Si(100)-(2×1), with one H on each dimer atom, Cu atom (in C5HCuF6O2; bonded to 2 O, and to 3 Si of the surface) of the adsorbed product of the step Si-H* + Cu(hfac)2 → Si-Cu(hfac)* + Hhfac, coverage 0.85 per nm² by r²SCAN on r²SCAN+rVV10 geometries (remark: the product may have lower forms) => ground-state Bader charge of Cu 0.39 e, Bader charge on Cu in the core-hole state, including the charge of the hole 0.94 e, Cu atomic spin moment (ground state) 0.11 μ_B, site-resolved Cu spin moment after core-hole creation 0.04 μ_B, extra electrons in the adsorbate's Bader volumes with the core hole relative to the ground state (overestimate of charge transfer) 0.35